DFT results

Q: What does mTASK give for ordered CuAlS₀.₅Se₁.₅ [No. 5]?
A: The direction-averaged hole mass m_h (harmonic mean) is 0.837 m₀.

Q: What does DFT (r2SCAN) give for Hf1 Hg3 N6 Ti2 [No. 12]?
A: The direction-averaged hole mass m_h (harmonic mean) is 0.433 m₀.

Q: What does HSE06+D3(BJ) give for Ge1 Pb1 S6 Se2 Zr2 [No. 8]?
A: The direction-averaged hole mass m_h (harmonic mean) is 0.398 m₀.

Q: What does r2SCAN+rVV10 give for Ba2 Bi1 Nb1 O6 [No. 12] (remark: doubtful)?
A: The direction-averaged hole mass m_h (harmonic mean) is 0.386 m₀.